[hybrid DFT (HSE06)] ScSb3Se4Te2, sheet (remark: doubtful): conduction band minimum below the vacuum level = 4.7 eV
[HSE06+D3] PtS2 (#166), two-dimensional crystal, 2 layers: conduction band minimum below the vacuum level = 4.4 eV
[DFT-PBEsol] (1 0 0) Hf2N2O surface (#12), 11.1 Å film: conduction band minimum below the vacuum level = 3.0 eV
[DFT (LDA)] (0 0 1) NbO2 surface (#14), 10.1 Å film: conduction band minimum below the vacuum level = 4.6 eV